Computed values

With transition-state theory on r²SCAN+rVV10, we obtain for the reaction C4H7O2* + H2O → nPrCOOH + OH* at a full inhibitor layer of butanoic acid (bound by nPrCOOH → C4H7O2* + ½ H2; 6.1 per nm²) on bare Cu(111) slab (1.48 nm² cell, gas at 10 Pa) (remark: this method missed its lab check on layers' densities and losses; a higher saddle may lie on the way; a lower path may exist; includes a rearrangement of the surface; may be too slow, as its settled product isn't used) a log10 of the net rate per site in s⁻¹ at 150 °C, ignoring competing reactions of -4.3, a log10 of the net rate per site in s⁻¹ at 250 °C, ignoring competing reactions of -3.0, a log10 of the net rate per site in s⁻¹ at 350 °C, ignoring competing reactions of -2.4 and a log10 of the net rate per site in s⁻¹ at 450 °C, ignoring competing reactions of -1.9.
Calculations on the reaction O-H* + Ru(EtCp)2 → O-Ru(EtCp)* + EtCpH (Ru(EtCp)2 = bis(ethylcyclopentadienyl)ruthenium) at a full inhibitor layer of 1,3-dimethylimidazol-2-ylidene (bound by IMe + H* → C5H9N2*; 0.7 per nm²) on amorphous SiO2 surface bearing 4.1 OH groups per nm² (1.45 nm² cell, gas at 10 Pa) with transition-state theory on HSE06-D3(BJ)//r²SCAN+rVV10 (remark: not checked against measurements; one patch of a glass that a learned potential made; the product can fall back, so it assumes a further step that takes 1 s; the slab has a lower form; with estimated vibrations) yield a log10 of the net rate per site in s⁻¹ at 150 °C, ignoring competing reactions of -18.9, a log10 of the net rate per site in s⁻¹ at 250 °C, ignoring competing reactions of -14.9 and a log10 of the net rate per site in s⁻¹ at 350 °C, ignoring competing reactions of -12.9.
Calculations on the reaction Hf(NMe2)4 → C8H23HfN4* + H* (by C-H scission; Hf(NMe2)4 = tetrakis(dimethylamido)hafnium) at a full inhibitor layer of CF3C2H4SH (bound by CF3C2H4SH → C3H4SF3* + ½ H2; 5.7 per nm²) on bare Ru(0001) slab (1.57 nm² cell, gas at 10 Pa) with transition-state theory on r²SCAN+rVV10 (remark: not checked against measurements; a surface atom is drawn up, over an unknown barrier; from a constrained structure, not a true saddle; the final products' energy is unknown; with estimated vibrations) yield a log10 of the net rate per site in s⁻¹ at 150 °C, ignoring competing reactions of -61.5, a log10 of the net rate per site in s⁻¹ at 250 °C, ignoring competing reactions of -51.1 and a log10 of the net rate per site in s⁻¹ at 350 °C, ignoring competing reactions of -43.9.
Calculations on the reaction O-H* + HfI4 → O-HfI3* + HI at a full inhibitor layer of (dimethylamino)trimethylsilane (bound by SiMe3(NMe2) + H* → SiC3H9* + C2H7N; 2.5 per nm²) on amorphous HfO2 surface bearing 6.7 OH groups per nm² (1.19 nm² cell, gas at 10 Pa) with transition-state theory on r²SCAN+rVV10 (remark: not checked against measurements; one patch of a glass that a learned potential made; with estimated vibrations) yield a log10 of the net rate per site in s⁻¹ at 150 °C, ignoring competing reactions of -6.9, a log10 of the net rate per site in s⁻¹ at 250 °C, ignoring competing reactions of -5.9 and a log10 of the net rate per site in s⁻¹ at 350 °C, ignoring competing reactions of -5.2.
With transition-state theory on r²SCAN+rVV10, we obtain for the reaction Hf(NMe2)4 → C8H23HfN4* + H* (by C-H scission; Hf(NMe2)4 = tetrakis(dimethylamido)hafnium) at a full inhibitor layer of butanethiol (bound by BuSH → C4H9S* + ½ H2; 6.1 per nm²), less one molecule per cell, on bare W(110) slab (1.48 nm² cell, gas at 10 Pa) (remark: not checked against measurements; a higher saddle may lie on the way; a product has no bond to the surface, and might desorb; an unconfirmed saddle; the reference layer relaxed to a lower form; with estimated vibrations) a log10 of the net rate per site in s⁻¹ at 150 °C, ignoring competing reactions of -31.8, a log10 of the net rate per site in s⁻¹ at 250 °C, ignoring competing reactions of -27.0 and a log10 of the net rate per site in s⁻¹ at 350 °C, ignoring competing reactions of -23.8.
Calculations on the reaction Mn(iPr-amd)2 → Mn(iPr-amd)* + iPr-amd* (Mn(iPr-amd)2 = bis(N,N'-diisopropylacetamidinato)manganese) at a full inhibitor layer of aniline (bound by aniline → C6H6N* + ½ H2; 4.5 per nm²), less one molecule per cell, on bare TiN(100) (1.78 nm² cell, gas at 10 Pa) with transition-state theory on rev-vdW-DF2//r²SCAN+rVV10 (remark: not checked against measurements; a surface atom is drawn up, over an unknown barrier; from a constrained structure, not a true saddle; the final products' energy is unknown; the top may be a constrained point on the way into the layer; with estimated vibrations) yield a log10 of the net rate per site in s⁻¹ at 150 °C, ignoring competing reactions of -56.2, a log10 of the net rate per site in s⁻¹ at 250 °C, ignoring competing reactions of -46.4 and a log10 of the net rate per site in s⁻¹ at 350 °C, ignoring competing reactions of -39.7.